KZnGaBr4 (P21/m); r²SCAN+rVV10 shifted to the HSE06 gap; absorption threshold for vertical transitions at α = 1 μm⁻¹ 4.53 eV; theoretical onset–gap separation (E<sub>onset</sub> − E<sub>gap</sub>) 0.20 eV; absorption threshold for vertical transitions at α = 10 μm⁻¹ 4.71 eV; coefficient of direct absorption for 589 nm light 0.00 per μm; ideal PCE at 0.5 μm absorber thickness (direct transitions only) 0.0 %